First-principles data

B3LYP-D4/C-PCM gives the first transition state (TS1) along the pathway by which H3PO4 breaks the Si–N bond of Si(OH)3-N(CH3)2 (a cluster representing SiCN) in water (3 further explicit waters, etchant at 1 mol/L, associative path; at this point: Si-O forms) a Si-N distance (bond to the leaving group) of 1.858 Å, a magnitude of the imaginary frequency of 37 cm-1, a Si-O distance (forming bond) of 2.737 Å and an angle between the forming bond and the bond to the leaving group of 170 degrees.